B2GP-PLYP-D3(BJ)//ωB97X-D3(BJ) gives the gas-phase dissociative electron attachment e⁻ + LaH(NMe2)2 → La(NMe2)2 + H⁻ (remark: not checked against measurements) a thermochemical threshold at 0 K of 2.27 eV. r2SCAN-D4/SMD//B3LYP-D4 gives the aqueous cleavage of the Sn-O bond of Sn(CH3)(OH)2-OSn(OH)2CH3 (a cluster model of a tin-oxo resist) by oxalic acid (with 3 extra explicit water molecules and 1 M etchant, route where the new group first attaches to the metal) (remark: this method missed its lab check; includes the metal's uptake of water; the metal may hold too few waters; forms with a further bridge, which can be much lower, were left out) a ΔG(separated reactants → reactant complex) at 25 °C of -53.9 kJ/mol, a Gibbs free energy of the first transition state (Sn-O bond formation) relative to the separated reactants at 25 °C of -24.1 kJ/mol, a relative Gibbs energy of intermediate 1 (bond intact, new group other than H2O on the metal center, 25 °C, separated reactants = 0) of -58.6 kJ/mol, a relative Gibbs energy ΔG of INT2 (bond uncleaved, incoming non-water group bound to the metal, 25 °C, separated reactants as zero) of -98.9 kJ/mol, a Gibbs energy ΔG of the Sn–O bond-breaking transition state TS3 at 25 °C referenced to infinitely separated reactants of -61.0 kJ/mol and a relative Gibbs energy of the post-reaction complex (25 °C, separated reactants as zero) of -80.5 kJ/mol. ωB97M-V/SMD//B3LYP-D4 gives the second intermediate in the aqueous cleavage of the Si-Si bond of Si(NH2)3-SiH3 (a cluster model of silicon-rich nitride) by OH⁻ (3 further explicit waters, etchant at 1 mol/L, associative path; at this point: with the bond broken and a new group on the center) a q_IAO(central Si) of 1.79 e, a leaving Si atom charge (IAO) of -0.28 e and a WBI of the newly formed Si–O bond of 0.74. PBEsol on r2SCAN geometries predicts that Sb migration by the vacancy mechanism in HfC [Fm-3m] (on C's site, paired with a vacancy of C) (remark: not checked against measurements) has an Eb(solute–vacancy), with Eb > 0 for attraction of 0.19 eV. optB88-vdW//rev-vdW-DF2 gives SiH3N(CH3)2 adsorbed on Si-terminated tetragonal MoSi2(112) precovered with 4.0 N(CH3)2 per nm² (1.24 nm² cell) (remark: the same calculation in rev-vdW-DF2 missed its lab check on clean surfaces; it binds differently on the clean surface) an E_ads − E_ads(clean surface), positive if weaker of 0.78 eV. r2SCAN-D4//ωB97X-D3(BJ) predicts that gaseous CoI3 (name: cobalt triiodide) (remark: not checked against measurements; this method's vertical and adiabatic electronic energies are in an impossible order, so at least one is poor) has an ionisation energy (vertical) of 8.87 eV and an adiabatic ionisation energy to the rearranged cation of 9.20 eV. r2SCAN predicts that Ni on Zr's site in ZrSi2 [Cmcm] (remark: not checked against measurements) has a dissolution energy of Ni with elemental bulk Ni and Zr as reference states of 2.88 eV. r2SCAN gives the (Be_i–Fe_Ga) defect complex in gallium nitride (charge +2, Cs symmetry, local vibrational mode: the 3rd highest of 5, in a phonon gap) a KE(defect Be)/KE(mode) of 0.45, a fraction of the mode's kinetic energy on one N atom 1.66 Å from the defect Be atom of 0.12, a kinetic energy distribution (KED) fraction for the more strongly contributing of 2 N atoms located 1.68 Å from the defect Be of 0.10, a fraction of the mode's kinetic energy on an N atom 1.68 Å from the defect's Be (smaller fraction of 2 such atoms) of 0.09, a kinetic energy fraction of the mode localized on the larger contributor of the 2 Ga neighbors at 2.27 Å from the defect Be of 0.04 and a kinetic energy fraction of the mode localized on a Ga neighbor at 2.26 Å from the defect Be of 0.03. rev-vdW-DF2 predicts that an ordered monolayer of the amine C6H7N (R-NH2 → RNH2*, R = phenyl) on pristine (110) surface of rutile TiO2 (coverage 3.49 molecules nm⁻², 2 per surface cell) (remark: this kind of calculation missed its lab check; sensitive to the slab's thickness; such tilts were far too large) has an avg. tail tilt vs. surface normal of 42.5 °. RPBE on r2SCAN+rVV10 geometries predicts that a slab of Pca2_1 Hf0.5Zr0.5O2(111) in contact on both sides with the (111) surface of short-circuited platinum electrodes (6 cation planes thick, ordered alloy, fcc Pt strained to fit the film, abrupt single-domain model, polarization counted from cubic fluorite, with Ta in place of all the outermost cations and 1/2 O added for each outermost cation at its top interface) (remark: not checked against measurements; an electrode reconstructed) has a difference in average electron barrier height of the two interfaces (polarization up minus down) of 0.07 eV and a Eup − E_down per unit area of 0.00 J/m². HISS + one-dimensional multiphonon theory with HSE06 coupling predicts that C on O's site next to interstitial H in HfZrO4 [Pc] (on the O site with 1 Hf + 2 Zr neighbours at a mean 2.11 Å, net spin 0 μB at charge +3 and 1 μB at charge +2, in a metastable form at charge +2) (remark: it has rearranged away from the named sites; one charge is never the lowest (negative U); the carrier changes its orbital on the way; from an extrapolated curve; near or past the s-wave limit, so it only shows fast capture; such values missed their lab check badly, and real capture can be far faster) has a direct nonradiative multiphonon electron capture cross section at T = 300 K, initial charge state +3 of 1.1e-12 cm². r2SCAN gives argon at the Σ5 (310)[001] symmetric tilt grain boundary in bcc molybdenum (1 solute atom per 0.78 nm²) (remark: only its sign was checked against measurements) a Rice-Wang strengthening energy per solute atom (positive = strengthening, negative = embrittling), solute left at its as-cleaved site of -6.54 eV and a solute-induced change in work of separation, without solute migration to a more stable surface site of -1.34 J/m². r2SCAN+rVV10 on rev-vdW-DF2 geometries gives an ordered monolayer of the sulfonic acid C6H6O3S (R-SO3H → RSO3* + H*, R = phenyl, H* on a surface anion) on bare hexagonal La2O3(0001) (4.99 molecules per nm², 2 per cell) (remark: not checked against measurements; includes a rearrangement of the surface) a SAM formation energy per molecule vs the unfunctionalized surface and gas-phase precursor (negative if exothermic) of -2.73 eV. rev-vdW-DF2 gives Mg in place of one Ni atom 4.3 Å below the Al-terminated NiAl(100) surface a perpendicular height of magnesium measured from the outermost atoms of the clean surface of -4.18 Å, a Mg offset from the lattice site of 0.12 Å, a nearest-neighbor Mg–Al distance of 2.65 Å, a nearest-neighbor Mg–Ni distance of 2.68 Å, a Bader charge on Mg of 1.47 e and a maximum host-atom displacement Δr_max of 0.29 Å. one-shot HSE06 on r2SCAN+rVV10 orbitals and geometries gives a free-standing (101) film of 8 cation layers cut from polar orthorhombic (Pca21) ZrO2 (polar axis c, with 1 × (O added as a peroxide) on each face per 37 Å² cell) (remark: not checked against measurements) an energy of the parent bulk crystal relative to the bulk monoclinic (P21/c) phase of 62.4 meV per cation. PBEsol gives W substituting for Cu at the Σ5 (310)[001] symmetric tilt grain boundary in fcc Cu (one W atom per 0.20 nm² of boundary, pulled along its normal at 0 K with the lateral lattice held, 40-site bicrystal 3.6 Å across at its narrowest with boundaries 12 Å apart, strain counted from the clean bicrystal's length, tension positive) a normal traction at 0% strain of 0.0 GPa, a normal traction at 3% strain of 5.9 GPa, a normal traction at 6% strain of 10.8 GPa, a normal traction at 9% strain of 14.8 GPa, a normal traction at 12% strain of 17.9 GPa and a normal traction at 15% strain of 20.3 GPa.